Calculated properties

Compound  Space group  System  Method  Remark  Surface energy γ [J m⁻²]
IMgSbSe<sub>2</sub>  C2/m  (100) facet, 19.8 Å thin film  PET-OMat-S (machine-learned potential)  -  0.13
D019 Fe<sub>3</sub>Ge  -  (10-10) facet, 8.8 Å thin film  MACE-MPA-0 (machine-learned potential)  -  1.45
CaIrNiP<sub>2</sub>  I-4m2  (100) facet, 5.9 Å thin film  optB88-vdW  -  1.32
O<sub>3</sub>SrTi  P2<sub>1</sub>/m  (010) facet, 5.8 Å thin film  TM  doubtful: it includes the strain energy of another functional's geometry  0.93